According to r2SCAN+D3(BJ), InSe₃ (space group Cmcm) has a volume of 23.6 Å³/atom.
According to RPA@PBEsol, CoVAl (space group I4mm) (remark: doubtful: it includes the strain energy of another functional's geometry) has a formation energy per atom of -0.25 eV atom⁻¹.
At the r²SCAN level, Ca₂Ag₂PbSn₃ (space group Cm) (at a pressure of 0.5 GPa) shows a volume of 25.4 Å³/atom.
According to GGA-PBEsol, Hf₂Si (space group I4/mcm) has a DOS near EF (about ±0.2 eV) of 0.410 states/eV per atom.